Task: estimate the rev-vdW-DF2 result for atomic H adsorbed on Si-terminated MnP-type RhSi(011) (axes b < a < c) precovered with 8.8 Cl per nm² (1.58 nm² cell).
Answer: nearest surface Rh distance from adsorbate H 1.60 Å